First-principles data

Y2Ti2Ge2N [I4/mmm, tetragonal] by DFT-r2SCAN → density 5.64 g cm⁻³, cohesive energy 5.54 eV per atom, electronic density of states at the Fermi level N(EF) 0.495 per eV per atom
CsZr4Te2 [Cmcm] by rev-vdW-DF2 → density 5.09 g cm⁻³, energy relative to competing phases 102 meV/atom, electronic density of states at the Fermi level N(EF) 1.28 per eV per atom
KAg2Au3 [P6/mmm, hexagonal] by DFT-r2SCAN → density 10.96 g cm⁻³, energy relative to competing phases 9 meV/atom, cohesive energy 3.00 eV per atom, electronic density of states at the Fermi level N(EF) 0.25 per eV per atom
Ga6Te5Se [P-1] by r²SCAN+rVV10 → density 5.33 g cm⁻³, energy relative to competing phases 7 meV/atom, cohesive energy 3.24 eV per atom
Tl2CaO2 [R-3m, rhombohedral] by rev-vdW-DF2 → density 8.24 g cm⁻³, energy relative to competing phases -22 meV/atom
BaB2C5 [Amm2] by r²SCAN+rVV10 → density 3.41 g cm⁻³, energy relative to competing phases 34 meV/atom, cohesive energy 6.91 eV per atom, electronic density of states at the Fermi level N(EF) 0.02 per eV per atom
Ba4Al6O13 [R32, rhombohedral] by DFT-r2SCAN → density 4.13 g cm⁻³, energy relative to competing phases 14 meV/atom, cohesive energy 6.17 eV per atom
RePd2 [P-3m1] by r²SCAN+rVV10 → density 15.21 g cm⁻³, cohesive energy 5.57 eV per atom, electronic density of states at the Fermi level N(EF) 0.93 per eV per atom